First-principles data

formula; space group; case; functional; remark; result
TaWN2; P-6m2; O substituting for N, 5.56% O; r2SCAN; -; "unit-cell edge length a 2.901 angstrom; lattice parameter c 5.826 angstrom; average bond length at the dopant site (6 nearest neighbors) 2.300 angstrom; per-atom volume change ΔV/V0 0.842 %"
cubic boron arsenide(110) surface; -; thickness t = 5.1 Å; PBE; -; WF 5.49 eV
ordered AlP0.5As0.5; Pmn21, No. 31; -; PBEsol; doubtful; CBM effective mass 0.31 m_e
CoNi2Si6(001) surface; Immm, No. 71; thickness t = 11.3 Å; PBEsol; -; WF 4.91 eV
rock salt strontium oxide(110) surface; Fm-3m, No. 225; thickness t = 9.1 Å; LDA; -; ionisation energy 3.38 eV
half-Heusler BiNiY(110) surface; F-43m, No. 216; thickness t = 9.0 Å; PBEsol; -; calculated energy gap 0.00 eV
Ga3N4Y; P-43m, No. 215; zinc substitutional on yttrium, substituted fraction x = 1/4; rVV10; -; "M_tot per cell 0.999 μB; largest single-site spin moment (m_max) 0.111 μB"
GaAl2Sb3; Imm2; (010) surface, 19.6 Å film; r2SCAN; -; ionisation energy 4.91 eV